Rh₂CrGe [#139]
functional: r2SCAN + spin-orbit coupling
Cr orbital magnetic moment (spin quantization axis along c): 0.005 μ_B
orbital moment μL of Cr for spins parallel to the a axis: 0.018 μ_B